formula, case, theory, remark, result
3C-SiC (F-43m) with Be on 3.12% of the Si sites (1.5×10²¹ cm⁻³), "periodic array of neutral dopants, at the undoped r2SCAN lattice, site symmetry 3m, no spin-orbit coupling", r2SCAN, "not checked against measurements; another form is close in energy, and other methods may prefer it; its carriers are neither clearly free nor bound; the valence band edge is ill-defined", calculated mean energy of the minority-spin impurity band in the gap (above the valence band edge) 0.78 eV; calculated bottom of the minority-spin impurity band in the gap (above the valence band edge) 0.49 eV; calculated top of the minority-spin impurity band in the gap (above the valence band edge) 0.96 eV; filling of the minority-spin impurity band in the gap 0.0 %; share on Be of the minority-spin impurity band in the gap 7 %; share on Be's neighbors of the minority-spin impurity band in the gap 47 %
"the aqueous conversion of [VF(OH)3(H2O)]⁻ (trigonal bipyramidal, triplet) to [VF(OH)3]⁻ (tetrahedral, triplet)", balanced by liquid water, PBE0-D3(BJ)/SMD//B3LYP-D4 with no outer waters, not checked against measurements, standard Gibbs energy change at 25 °C 13.1 kJ/mol